Simulation summary

* Ti5Ga2Al (I4/mmm): r²SCAN average Bader volume of Ti 13.6 Å³, average Bader volume of Ga 19.5 Å³, average Bader volume of Al 21.4 Å³
* triclinic MnGeO (P1): r²SCAN average Bader volume of Mn 10.9 Å³, average Bader volume of Ge 20.9 Å³, average Bader volume of O 12.6 Å³